At the PBEsol level, CrB-type TaB shows a magnetization M of 0.0 μ_B/atom.

According to r²SCAN, Ga2SbP [I-42d] has a magnetization M of 0.0 μ_B/atom.

According to rev-vdW-DF2, Sb2Se [P-3m1] has a magnetization M of 0.0 μ_B/atom.

At the r²SCAN level, Al8 Cu4 Y1 [I4/mmm] shows a magnetization M of 0.0 μ_B/atom.